Computed values

## tungsten diarsenide (No. 12), point defect Sn(W), 25% Sn
LDA results
density of states within about 0.4 eV of the Fermi level: 0.420 states/eV per atom

## NbIr (No. 123), point defect W(Ir), 1 in 16
r2SCAN+SOC results
density of states within about 0.4 eV of the Fermi level: 0.733 states/eV per atom

## Ta3Pd (No. 223)
WC results
remark: doubtful: the average over energy may be far from the value at the Fermi level itself, and can even change the other way
density of states within about 0.4 eV of the Fermi level: 1.008 states/eV per atom

## Ba8Sr2Ca (No. 2)
AM05 results
density of states within about 0.4 eV of the Fermi level: 1.061 states/eV per atom

## ordered Zr0.75Ti0.25Te2 (No. 12), point defect V(Te)× (site 3 of 4), 24-atom cell
rVV10 results
density of states within about 0.4 eV of the Fermi level: 0.626 states/eV per atom

## RuRhTe4 (No. 14)
r2SCAN+rVV10 results
density of states within about 0.4 eV of the Fermi level: 0.507 states/eV per atom

## PtSeTe (C2/m), S substituting for Se (site 2 of 2), 1 in 12
r2SCAN results
density of states within about 0.4 eV of the Fermi level: 0.303 states/eV per atom

## AgIn (No. 191)
HSE06 results
density of states within about 0.4 eV of the Fermi level: 0.317 states/eV per atom

## Mg2Ni3Si (No. 166), point defect V(Mg)×, 24-atom cell
LDA results
remark: doubtful: the cell isn't fully relaxed
density of states within about 0.4 eV of the Fermi level: 0.504 states/eV per atom

## TiPt4S3Se7 (P3m1), neutral Se-on-S antisite (site 3 of 3), 45-atom cell
r2SCAN+D3(BJ) results
remark: doubtful: the average over energy may be far from the value at the Fermi level itself, and can even change the other way
density of states within about 0.4 eV of the Fermi level: 0.203 states/eV per atom

## CaIrSn3 (No. 107), point defect H(i)×, 25-atom cell
PBEsol results
density of states within about 0.4 eV of the Fermi level: 0.344 states/eV per atom

## Mg5Ag6Cd (No. 12)
LDA results
remark: doubtful
density of states within about 0.4 eV of the Fermi level: 0.258 states/eV per atom

## Y2Ir3Ga (No. 166), point defect Al(Ga), 1 in 4
HSE12s+SOC results
density of states within about 0.4 eV of the Fermi level: 0.493 states/eV per atom

## HfPt4Se10 (No. 164)
rVV10 results
density of states within about 0.4 eV of the Fermi level: 0.257 states/eV per atom

## PtPd5Cu6 (No. 12), point defect Au(Cu) (next to 6 Pd and 2 Pt), 1 in 18
HISS results
density of states within about 0.4 eV of the Fermi level: 0.347 states/eV per atom

## ZrMoN2 (No. 187), point defect S(N) (next to 3 Mo and 2 Zr), 1 in 16
HISS results
density of states within about 0.4 eV of the Fermi level: 0.270 states/eV per atom